When RuSbTe (space group Pmn2<sub>1</sub>, orthorhombic) is calculated with DFT (r2SCAN), the Re ε<sub>r</sub> at 633 nm wavelength is 16 and the imaginary dielectric function ε<sub>2</sub>(633 nm) is 11.
When Hf<sub>4</sub>AuSi<sub>4</sub> (space group C2/m, monoclinic) is calculated with DFT (r2SCAN), the Re ε<sub>r</sub> at 633 nm wavelength is 3.7 and the imaginary dielectric function ε<sub>2</sub>(633 nm) is 19.
When In<sub>3</sub>Te<sub>4</sub> (space group R-3m, rhombohedral) is calculated with r²SCAN+rVV10, the Re ε<sub>r</sub> at 633 nm wavelength is 9.9 and the imaginary dielectric function ε<sub>2</sub>(633 nm) is 14.
We ran DFT (r2SCAN) on Y3Ag (space group Pnma) and found that its Re ε<sub>r</sub> at 633 nm wavelength is -3.4 and its imaginary dielectric function ε<sub>2</sub>(633 nm) is 20.
We ran DFT (r2SCAN) on Sr<sub>2</sub>IrPtN (space group P4/mmm, tetragonal) and found that its Re ε<sub>r</sub> at 633 nm wavelength is -1.5 and its imaginary dielectric function ε<sub>2</sub>(633 nm) is 12.
When In2Se (space group Cmcm) is calculated with r²SCAN+rVV10, the Re ε<sub>r</sub> at 633 nm wavelength is 4.3 and the imaginary dielectric function ε<sub>2</sub>(633 nm) is 24.
We ran DFT (r2SCAN) on Au<sub>5</sub>Zn (space group P4/mmm, tetragonal) and found that its Re ε<sub>r</sub> at 633 nm wavelength is -15 and its imaginary dielectric function ε<sub>2</sub>(633 nm) is 3.1.
When Y2RuAu (space group P4/mmm) is calculated with DFT (r2SCAN), the Re ε<sub>r</sub> at 633 nm wavelength is -3.9 and the imaginary dielectric function ε<sub>2</sub>(633 nm) is 13.
When La2Al3Si4 (space group Cmce) is calculated with DFT (r2SCAN), the Re ε<sub>r</sub> at 633 nm wavelength is -0.72 and the imaginary dielectric function ε<sub>2</sub>(633 nm) is 35.
When PdRh<sub>2</sub>Te<sub>2</sub> (space group Ibam, orthorhombic) is calculated with DFT (r2SCAN), the Re ε<sub>r</sub> at 633 nm wavelength is -1.7 and the imaginary dielectric function ε<sub>2</sub>(633 nm) is 23.
When MgInSn (space group I4mm) is calculated with DFT (r2SCAN), the Re ε<sub>r</sub> at 633 nm wavelength is -39 and the imaginary dielectric function ε<sub>2</sub>(633 nm) is 21.
When Mg2AgGa2Al2 (space group C2/m) is calculated with DFT (r2SCAN), the Re ε<sub>r</sub> at 633 nm wavelength is -17 and the imaginary dielectric function ε<sub>2</sub>(633 nm) is 27.
We ran DFT (r2SCAN) on Ti<sub>2</sub>Fe<sub>3</sub>Ge<sub>2</sub> (space group R3m, rhombohedral) and found that its Re ε<sub>r</sub> at 633 nm wavelength is 13 and its imaginary dielectric function ε<sub>2</sub>(633 nm) is 22.
When MgHf5Zn6 (space group Immm) is calculated with DFT (r2SCAN), the Re ε<sub>r</sub> at 633 nm wavelength is 3.8 and the imaginary dielectric function ε<sub>2</sub>(633 nm) is 23.
We ran DFT (r2SCAN) on TiTaZn (space group Cmme, orthorhombic) and found that its Re ε<sub>r</sub> at 633 nm wavelength is -0.81 and its imaginary dielectric function ε<sub>2</sub>(633 nm) is 18.
We ran DFT (r2SCAN) on Hf<sub>4</sub>NiAuP<sub>2</sub> (space group Pm, monoclinic) and found that its Re ε<sub>r</sub> at 633 nm wavelength is 4.9 and its imaginary dielectric function ε<sub>2</sub>(633 nm) is 14.
We ran DFT (r2SCAN) on YMg<sub>2</sub>Al (space group P4/mmm, tetragonal) and found that its Re ε<sub>r</sub> at 633 nm wavelength is 0.30 and its imaginary dielectric function ε<sub>2</sub>(633 nm) is 18.
When Zr2PdAu3Al2 (space group P3m1) is calculated with DFT (r2SCAN), the Re ε<sub>r</sub> at 633 nm wavelength is 12 and the imaginary dielectric function ε<sub>2</sub>(633 nm) is 18.
We ran DFT (r2SCAN) on TaIrCu (space group Imm2, orthorhombic) and found that its Re ε<sub>r</sub> at 633 nm wavelength is 5.4 and its imaginary dielectric function ε<sub>2</sub>(633 nm) is 18.
When Zr<sub>2</sub>PTe (space group R3m, rhombohedral) is calculated with DFT (r2SCAN), the Re ε<sub>r</sub> at 633 nm wavelength is 0.87 and the imaginary dielectric function ε<sub>2</sub>(633 nm) is 12.
When SrTi<sub>2</sub>Pt<sub>2</sub> (space group I4/mmm, tetragonal) is calculated with DFT (r2SCAN), the Re ε<sub>r</sub> at 633 nm wavelength is 0.95 and the imaginary dielectric function ε<sub>2</sub>(633 nm) is 17.
When YIrAl<sub>11</sub> (space group C2/m, monoclinic) is calculated with DFT (r2SCAN), the Re ε<sub>r</sub> at 633 nm wavelength is -20 and the imaginary dielectric function ε<sub>2</sub>(633 nm) is 29.
When Hf7Bi (space group I4/mmm) is calculated with DFT (r2SCAN), the Re ε<sub>r</sub> at 633 nm wavelength is 0.36 and the imaginary dielectric function ε<sub>2</sub>(633 nm) is 19.
When BaAsN (space group C2/m, monoclinic) is calculated with r²SCAN+rVV10, the Re ε<sub>r</sub> at 633 nm wavelength is -0.20 and the imaginary dielectric function ε<sub>2</sub>(633 nm) is 6.9.
When Ca<sub>3</sub>Y<sub>5</sub> (space group P4/mmm, tetragonal) is calculated with DFT (r2SCAN), the Re ε<sub>r</sub> at 633 nm wavelength is -6.1 and the imaginary dielectric function ε<sub>2</sub>(633 nm) is 12.
When ordered RhIn<sub>0.2</sub>Ga<sub>0.8</sub> (space group P4/mmm, tetragonal) is calculated with DFT (r2SCAN), the Re ε<sub>r</sub> at 633 nm wavelength is 2.9 and the imaginary dielectric function ε<sub>2</sub>(633 nm) is 14.
We ran DFT (r2SCAN) on RuPdCuGe (space group F-43m) and found that its Re ε<sub>r</sub> at 633 nm wavelength is -0.32 and its imaginary dielectric function ε<sub>2</sub>(633 nm) is 15.
When BiSn4Te7 (space group P-3m1) is calculated with r²SCAN+rVV10, the Re ε<sub>r</sub> at 633 nm wavelength is 11 and the imaginary dielectric function ε<sub>2</sub>(633 nm) is 30.
We ran DFT (r2SCAN) on La3CuGa3Ge2 (space group P-62m) and found that its Re ε<sub>r</sub> at 633 nm wavelength is 7.5 and its imaginary dielectric function ε<sub>2</sub>(633 nm) is 34.
When Sr3Zn2Ga4 (space group C2/m) is calculated with DFT (r2SCAN), the Re ε<sub>r</sub> at 633 nm wavelength is -8.0 and the imaginary dielectric function ε<sub>2</sub>(633 nm) is 9.1.
We ran DFT (r2SCAN) on TmNi2Al3 (space group P6/mmm) and found that its Re ε<sub>r</sub> at 633 nm wavelength is -0.43 and its imaginary dielectric function ε<sub>2</sub>(633 nm) is 12.
We ran r²SCAN+rVV10 on AuSnSe<sub>4</sub> (space group C2/m, monoclinic) and found that its Re ε<sub>r</sub> at 633 nm wavelength is -2.4 and its imaginary dielectric function ε<sub>2</sub>(633 nm) is 16.